HSE06 predicts that an N vacancy near the interface of a Si3N4 layer on the polar faces of Al0.25Ga0.75N (1.2 Å into the amorphous Si3N4 from interface 1, the metal face, (0001), of Al0.25Ga0.75N against Si3N4, at a site bonded to 1 Ga + 2 Si) (remark: one site in one model; shallow levels aren't counted) has an equilibrium charge state with E_F = E_VBM of Al0.25Ga0.75N of 3 e and a thermodynamically stable charge state at E_F = E_CBM in Al0.25Ga0.75N of -1 e.